First-principles data

With r²SCAN0, we obtain for BaCuAuP4 in Fdd2 (remark: doubtful: it includes the strain energy of another functional's geometry) a mixing energy relative to BaAu₂P₄ and BaCu₂P₄ in the Fddd structure of -2.954 meV/atom.